Computed values

r²SCAN+rVV10 run on fluorinated w-ZnO(10-10), 11.9 F nm⁻², surface Zn atom (bonded to O and 2 F, and to Cl of the adsorbate; 1.3 Å below the adsorbate-free surface's top heavy atom) beside reacted SiCl4 (split into Cl3Si (on O) and Cl (on Zn)), coverage 0.75 per nm² (remark: the surface is metastable, as it has a lower form; other products may be lower) finished: bond length Zn-O = 1.93 Å, shortest bond length Zn-F = 1.94 Å, longest bond length Zn-F = 2.08 Å, bond length Zn-Cl (to the adsorbate) = 2.27 Å